Sr$_2$TiVO$_6$ in P4/mmm / PET-OMat-S (machine-learned potential) / volume: 12 A^3/atom
Fe$_4$Co$_3$Pd in Cmmm / MACE-MPA-0 (machine-learned potential) / volume: 12 A^3/atom
ThRu$_3$Si$_2$ in P6/mmm, (11$\bar{2}$0) plane strained biaxially by +3% / GGA-PBEsol / volume: 17 A^3/atom
HfCrC in P3m1 / revPBE / volume: 13 A^3/atom
ordered GeS$_{0.25}$Se$_{0.75}$ in Cm / rev-vdW-DF2 / volume: 23 A^3/atom
B2NSb in P-6m2 / rev-vdW-DF2 / volume: 16 A^3/atom
AgCuNiIn in F$\bar{4}$3m / DFT-LDA / volume: 14 A^3/atom
GaBN$_2$ in P3m1, (0001) plane strained biaxially by +0.8% / MACE-MPA-0 (machine-learned potential) / volume: 9 A^3/atom